We ran GLLB-SC on a sheet of SnPtS4 (C2/m) (2 layers) and found that its electron band mass is 0.59 m_e.
We ran GGA-PBEsol on Cs2InAlCl6 (Fm-3m) and found that its G_VRH is 9.02 GPa, its Hill-averaged Young's modulus is 23.99 GPa, its stiffness matrix element C11 is 48.28 GPa, its stiffness matrix element C12 is 11.15 GPa, its stiffness matrix element C44 is 5.31 GPa and its ν (Hill average) is 0.330.
When orthorhombic TiAg2BaS4 (I222, #23) is calculated with DFT-LDA, the G_VRH is 15.58 GPa, the Hill-averaged Young's modulus is 42.47 GPa, the ν (Hill average) is 0.363, the aggregate compressional wave velocity V_P is 3.816 km s⁻¹, the transverse wave speed c_T in a polycrystalline solid is 1.767 km s⁻¹ and the θ_D^el is 211.4 K.
We ran PBE+D3(BJ) on a sheet of monoclinic ZrHf2S6 (C2/m, #12) (1 ML) and found that its cleavage energy is 0.39 J/m^2.